Hg8Cd3VTe12 (P1) was studied in r2SCAN+rVV10, where its volume equals 34.3 Å³/atom.
Within r2SCANh, CaZn7(O2)8 (R-3) is found to have a volume of 9.9 Å³/atom.
Ba7Cr(O2)8 (Cm) was studied in PBE0, where its volume equals 16.9 Å³/atom.
Within HSE06, La2Si3O9 (C2/c) is found to have a volume of 15.7 Å³/atom.
Ti32C24N8Cl (Cm) (no spin) was studied in r²SCAN, where its volume equals 10.1 Å³/atom.
Within r²SCAN, Zr3Ti2Al3 (P63/mcm) is found to have a volume of 19.2 Å³/atom.
Within r2SCAN+U, Mg3MnO4 (I4/mmm) is found to have a volume of 9.8 Å³/atom.
Mo3B2 (P4/mbm) was studied in r²SCAN, where its volume equals 11.4 Å³/atom.